Computed values

Task: estimate the WC result for Hf₃O₈W (space group P2/m) (fixed WRu₃O₈ cell).
Answer: electronic DOS in a window of about ±0.4 eV centered on the Fermi energy 0.386 states/eV per atom